| Compound | Symmetry | Theory | Remark | ΔH_f [eV per atom] | experiment |
|---|---|---|---|---|---|
| C1 N2 Ta1 Zr2 | I4mm, no. 107 | PET-OMAD-S (machine-learned potential) | - | -1.4 | - |
| Mn1 Ni2 Pt1 | P4/mmm, no. 123 | optB88-vdW | - | -0.2 | - |
| In2Ga2Se3Te | R3m | r²SCAN+rVV10+SOC | - | -0.6 | - |
| Al2 Cu2 S3 Se1 | C2, no. 5 | HSE | - | -0.9 | - |
| YNbGa | P4/nmm | rev-vdW-DF2 | - | -0.4 | - |
| H2CdO2 | Cm | r²SCAN+D3(BJ)-ATM | - | -1.2 | H2CdO2 (hexagonal, P-3m1): formation enthalpy -561 kJ/mol (298 K) |
| Cd4 O1 Se3 | Cm, no. 8 | MACE-MPA-0 (machine-learned potential) | - | -0.7 | - |
| La2AlSi2 | Immm | HSE | doubtful: it includes the strain energy of another functional's geometry | -0.7 | - |